When substitutional In at the Al site 4.2 Å below the Al/Ni-terminated NiAl(110) surface is calculated with rev-vdW-DF2, the In z-coordinate relative to the top atoms of the clean slab (positive towards vacuum) is -4.13 angstrom, the off-site displacement of In is 0.03 angstrom, the shortest d(In–Ni) is 2.59 angstrom, the shortest d(In–Al) is 2.90 angstrom, the Bader effective charge of In is 0.15 e and the maximum host-atom displacement Δr_max is 0.15 angstrom.

When substitutional In on the Ni site 3.8 Å below the Ni-terminated δ-Ni2Si(100) surface (lattice parameters b < a < c, In moves off the lattice site on relaxation) is calculated with rev-vdW-DF2 (remark: a host atom moved far off its site), the In z-coordinate relative to the top atoms of the clean slab (positive towards vacuum) is -1.89 angstrom, the off-site displacement of In is 1.95 angstrom, the shortest d(In–Ni) is 2.47 angstrom, the shortest d(In–Si) is 2.66 angstrom, the Bader effective charge of In is 0.45 e and the maximum host-atom displacement Δr_max is 1.40 angstrom.

When a single In-for-Rh substitution 2.3 Å under the mixed Al–Rh termination of RhAl(110) is calculated with rev-vdW-DF2 (remark: metastable, as a structure with a displaced host atom lies over 1 eV lower), the In z-coordinate relative to the top atoms of the clean slab (positive towards vacuum) is -2.00 angstrom, the off-site displacement of In is 0.25 angstrom, the shortest d(In–Al) is 2.72 angstrom, the shortest d(In–Rh) is 2.76 angstrom, the Bader effective charge of In is -0.09 e and the maximum host-atom displacement Δr_max is 0.44 angstrom.

We ran rev-vdW-DF2 on W(110) with one W atom 2.2 Å below the surface replaced by In and found that its In z-coordinate relative to the top atoms of the clean slab (positive towards vacuum) is -2.14 angstrom, its off-site displacement of In is 0.02 angstrom, its shortest d(In–W) is 2.81 angstrom, its Bader effective charge of In is 0.12 e and its maximum host-atom displacement Δr_max is 0.16 angstrom.

When a single In_Ru defect on a site 0.8 Å under the stepped (10-15) surface of Ru is calculated with rev-vdW-DF2, the In z-coordinate relative to the top atoms of the clean slab (positive towards vacuum) is -0.07 angstrom, the off-site displacement of In is 0.76 angstrom, the shortest d(In–Ru) is 2.79 angstrom, the Bader effective charge of In is 0.40 e and the maximum host-atom displacement Δr_max is 0.07 angstrom.

We ran rev-vdW-DF2 on In in place of one Co atom in the top plane of the ferromagnetic Co(0001) surface (In relaxes off the site) and found that its In z-coordinate relative to the top atoms of the clean slab (positive towards vacuum) is 0.85 angstrom, its off-site displacement of In is 0.85 angstrom, its shortest d(In–Co) is 2.66 angstrom, its Bader effective charge of In is 0.26 e, its change in the slab's magnetic moment is -2.4 μB and its maximum host-atom displacement Δr_max is 0.05 angstrom.

We ran rev-vdW-DF2 on the In_Si defect in the topmost plane of the Si-terminated (011) surface of PtSi (b < a < c setting) and found that its In z-coordinate relative to the top atoms of the clean slab (positive towards vacuum) is 0.65 angstrom, its off-site displacement of In is 0.65 angstrom, its shortest d(In–Pt) is 2.85 angstrom, its shortest d(In–Si) is 3.16 angstrom, its Bader effective charge of In is 0.52 e and its maximum host-atom displacement Δr_max is 0.09 angstrom.

When indium incorporated at one Si lattice site 4.2 Å beneath the TaSi2(10-12) surface (Si-terminated) is calculated with rev-vdW-DF2, the In z-coordinate relative to the top atoms of the clean slab (positive towards vacuum) is -4.07 angstrom, the off-site displacement of In is 0.10 angstrom, the shortest d(In–Si) is 2.65 angstrom, the shortest d(In–Ta) is 2.74 angstrom, the Bader effective charge of In is -0.05 e and the maximum host-atom displacement Δr_max is 0.24 angstrom.

We ran rev-vdW-DF2 on one indium atom incorporated on the ruthenium sublattice of RuAl at 1.3 Å below the aluminum-terminated (100) face and found that its In z-coordinate relative to the top atoms of the clean slab (positive towards vacuum) is -1.33 angstrom, its off-site displacement of In is 0.08 angstrom, its shortest d(In–Al) is 2.75 angstrom, its shortest d(In–Ru) is 2.88 angstrom, its Bader effective charge of In is -0.31 e and its maximum host-atom displacement Δr_max is 0.33 angstrom.